Pt$_2$RhSn$_4$ (C2/m, No. 12) was studied in DFT-PBEsol, where its volume equals 21 Å³ per atom.
AgSbSn (Pbca, No. 61) was studied in PET-MAD-S 1.6 (machine-learned potential), where its volume equals 25 Å³ per atom.